Simulation summary

Crystal & System & Theory & Remark & Result \\
\hline
hydroxylated monoclinic HfO2(001), with 7.6 bridging OH per nm², then modified (OH replaced by Cl: 1.9 per nm²) & recoil ejection of HfCl from the surface, kick along the outward normal to the group HfCl as a whole, which has 5 Hf-O bonds to the surface and whose Hf lies 2.25 Å below the highest atom, 1.06 nm² cell at 0 K & r²SCAN & not checked against measurements & frozen-atom removal energy (to take neutral HfCl far away with every atom frozen) 20.56 eV \\
initially bare TiN(100), then modified (added H: 11.2 per nm²) & recoil ejection of TiH from the surface, kick along the outward normal to the group TiH as a whole, which has 4 Ti-N and 1 Ti-H bonds to the surface and whose Ti lies 2.67 Å below the highest atom, 0.71 nm² cell at 0 K & r²SCAN & not checked against measurements & frozen-atom removal energy (to take neutral TiH far away with every atom frozen) 7.94 eV \\
F-modified Al(100) (18.9 F nm⁻² added to the bare surface) & recoil ejection of F from the surface, kick along the outward normal to the F atom, which has 1 F-Al bond to the surface and lies 0.01 Å below the highest atom, 1.27 nm² cell at 0 K & PBEsol on r2SCAN geometries & the same calculation in r2SCAN missed its lab check on differences between elements' cohesive energies & frozen-atom removal energy (to take neutral F far away with every atom frozen) 7.41 eV \\
initially bare Si(100), with buckled dimers (p(2×2)), then modified (added Br: 13.5 per nm²) & recoil ejection of Br from the surface, kick along the outward normal to the Br atom, which has 1 Br-Si bond to the surface and is outermost, 1.18 nm² cell at 0 K & PBEsol on r2SCAN geometries & the same calculation in r2SCAN missed its lab check on differences between elements' cohesive energies & frozen-atom removal energy (to take neutral Br far away with every atom frozen) 3.83 eV \\
Cl-modified W(110) (1.2 Cl nm⁻² added to the bare surface) & recoil ejection of WCl from the surface, kick along the outward normal to the group WCl as a whole with ligands that it shared with its neighbours, which has 10 W-W and 2 Cl-W bonds to the surface and whose W lies 1.91 Å below the highest atom, 0.85 nm² cell at 0 K & RPBE on r2SCAN geometries & the same calculation in r2SCAN missed its lab check on differences between elements' cohesive energies & frozen-atom removal energy (to take neutral WCl far away with every atom frozen) 9.65 eV \\
Si0.5Ge0.5(100)-(2×1), with one H on each dimer atom, then modified (H replaced by Cl: 6.5 per nm²) & recoil ejection of SiCl from the surface, kick along the outward normal to the group SiCl as a whole, which has 3 Si-Ge bonds to the surface and whose Si lies 2.03 Å below the highest atom, 1.22 nm² cell at 0 K & HSE06 on r2SCAN geometries & not checked against measurements & frozen-atom removal energy (to take neutral SiCl far away with every atom frozen) 5.65 eV \\
initially bare Mo(100), then modified (added Cl: 7.6 per nm²) & recoil ejection of MoCl from the surface, kick along the outward normal to the group MoCl as a whole with ligands that it shared with its neighbours, which has 9 Mo-Mo, 1 Mo-Cl and 1 Cl-Mo bonds to the surface and whose Mo lies 2.03 Å below the highest atom, 0.79 nm² cell at 0 K & r²SCAN & this method missed its lab check on differences between elements' cohesive energies & frozen-atom removal energy (to take neutral MoCl far away with every atom frozen) 7.64 eV \\
bare (10-10) surface of wurtzite ZnO & recoil ejection of Zn from the surface, kick 50° from the outward normal at a random open azimuth to the Zn atom, which has 3 Zn-O bonds to the surface and lies 0.34 Å below the highest atom, 1.34 nm² cell at 0 K & RPBE on r2SCAN geometries & not checked against measurements & frozen-atom removal energy (to take neutral Zn far away with every atom frozen) 4.79 eV \\